Computed values

When Br substituting for Te in PtTe2 [P-3m1] (1 in 18) is calculated with optB88-vdW, the density of states within about 0.4 eV of the Fermi energy is 0.411 states/eV per atom.
We ran PBE+D3(BJ) on a neutral Ag-on-Li antisite defect (AgLi) in orthorhombic NaLiAg<sub>2</sub>Cl<sub>4</sub> [Pmm2] (vs. pure elements, 32 atoms/cell) (remark: doubtful: it includes the strain energy of another functional's geometry) and found that its E<sub>f</sub> is 2.89 eV.
We ran PET-OMat-S+D3(BJ) (machine-learned potential) on monoclinic BiSbSeTe<sub>2</sub> [Pm] and found that its K<sub>0</sub> is 37 GPa.
We ran DFT (PBE) on Sc2AlRu3 [P-3m1] and found that its mass per unit volume is 7.480 g/cm³, its average nearest-neighbor distance is 2.658 Å, its a-axis lattice constant is 4.459 Å, its unit-cell parameter c is 5.416 Å, its mean bond length at the Sc site for 8-fold coordination is 2.729 Å and its mean bond length at the Al site for 8-fold coordination is 2.712 Å.